Simulation summary

DFT-PBEsol run on SrPdAl in No. 189 finished: E_form = -0.6 eV per atom
r2SCAN+rVV10 run on In2Te5(II) in No. 15 finished: E_form = -0.3 eV per atom; vs expt.: In2Te5 (phase not stated): formation enthalpy -0.2838 eV/atom
PET-MAD-S 1.6 (machine-learned potential) run on Ga5P2As3 in I-4m2 finished: E_form = -0.5 eV per atom
DFT (LDA) run on Pb2Sc2O5 in No. 123 (remark: doubtful: it includes the strain energy of another functional's geometry) finished: E_form = -2.5 eV per atom